First-principles data

Compound; Space group; System; Method; Remark; Result
triclinic AgPd(BF₄)F₂; P1; -; r²SCAN; signs depend on the cell's orientation; "linear electrooptic coefficient r22 (ionic term) -12.9 pm/V; linear electrooptic coefficient r42 (ionic term) 5.84 pm/V; linear electrooptic coefficient r12 (ionic term) -8.48 pm/V; linear electrooptic coefficient r51 (ionic term) 1.50 pm/V; linear electrooptic coefficient r11 (ionic term) 0.14 pm/V; linear electrooptic coefficient r62 (ionic term) 1.25 pm/V"
rhombohedral CaPd(BO₃)₂; R3̄; -; r²SCAN; -; cell volume per atom 10.6 Å3/atom
cubic Ce₆Mg₂₃Si; Fm3̄m; -; r²SCAN; -; "pressure shift rate of the highest-frequency vibrational mode 10.4 cm-1/GPa; Grüneisen constant of the highest-frequency vibration 1.35; minimum mode Grüneisen parameter for frequencies at or above 50 cm-1 0.2; modulus of volume elasticity 39 GPa"
monoclinic V₃MoS₈; Cm; at 300 K; r2SCAN+rVV10; "metallic, and in good metals electrons carry most of the heat; the lattice part leaves out scattering by electrons, so may be too high"; "κph ∥ a 2.0 W/mK; κ_lat (b axis) 56 W/mK; LTC along the c-axis 46 W/mK"